First-principles data

PBE0-D3(BJ)//ωB97X-D3(BJ) predicts that the gas-phase dissociative ionization e⁻ + AsH2(OtBu) → AsH2 + OtBu⁺ (rearranged) + 2 e⁻ (remark: not checked against measurements) has a thermodynamic energy threshold E_thr at 0 K of 8.57 eV.
r²SCAN-D4//ωB97X-D3(BJ) predicts that the gas-phase dissociative electron attachment e⁻ + IrCl2(OH) → IrCl(OH)⁻ + Cl (remark: not checked against measurements; a ground state's spin is unsure) has a thermodynamic energy threshold E_thr at 0 K of 0.53 eV.
CCSD(T)//ωB97X-D3(BJ) predicts that WBr2⁺ formation from gas-phase WOBr2 (e⁻ + WOBr2 → WBr2⁺ + O + 2e⁻) (remark: not checked against measurements; some of this molecule's thresholds have a large triples correction; a ground state's spin is unsure) has a thermodynamic energy threshold E_thr at 0 K of 15.55 eV.
ωB97M-V//ωB97X-D3(BJ) predicts that the gas-phase dissociative electron attachment e⁻ + SnFI2 → SnI2⁻ + F (remark: not checked against measurements) has a thermodynamic energy threshold E_thr at 0 K of 1.24 eV.
ωB97M-V//ωB97X-D3(BJ) gives the gas-phase dissociative electron attachment e⁻ + AlCl2(OH) → AlCl2⁻ + OH (remark: not checked against measurements) a thermodynamic energy threshold E_thr at 0 K of 3.03 eV.
ωB97M-V//ωB97X-D3(BJ) predicts that dissociative electron attachment to gas-phase NbCl producing Nb⁻ and Cl (remark: not checked against measurements; an atom's spin-orbit lowering may be too small) has a thermodynamic energy threshold E_thr at 0 K of 3.83 eV.
B2GP-PLYP-D3(BJ)//ωB97X-D3(BJ) gives Rh(CO)3⁺ formation from gas-phase RhCl(CO)3 (e⁻ + RhCl(CO)3 → Rh(CO)3⁺ + Cl + 2e⁻) (remark: not checked against measurements) a thermodynamic energy threshold E_thr at 0 K of 11.21 eV.
ωB97M-V//ωB97X-D3(BJ) predicts that the gas-phase dissociative electron attachment e⁻ + GeH2Ph → GeH2⁻ + Ph (remark: not checked against measurements) has a thermodynamic energy threshold E_thr at 0 K of 1.57 eV.
CCSD(T)//ωB97X-D3(BJ) gives the gas-phase dissociative ionization e⁻ + AlMe3(PH3) → AlMe2(PH3) + CH3⁺ + 2 e⁻ (remark: not checked against measurements) a thermodynamic energy threshold E_thr at 0 K of 13.35 eV.
PBE0-D3(BJ)//ωB97X-D3(BJ) predicts that the gas-phase dissociative electron attachment e⁻ + MgH(NH2) → MgH + NH2⁻ (remark: not checked against measurements) has a thermodynamic energy threshold E_thr at 0 K of 2.86 eV.
r²SCAN-D4//ωB97X-D3(BJ) predicts that the gas-phase dissociative ionization e⁻ + TaMeCl → TaMe⁺ + Cl + 2 e⁻ (remark: not checked against measurements; a ground state's spin is unsure) has a thermodynamic energy threshold E_thr at 0 K of 11.73 eV.
B2GP-PLYP-D3(BJ)//ωB97X-D3(BJ) gives the gas-phase dissociative electron attachment e⁻ + InCl2(dmp) → InCl2⁻ + dmp (dmp: 3-dimethylaminopropyl) (remark: not checked against measurements) a thermodynamic energy threshold E_thr at 0 K of 0.27 eV.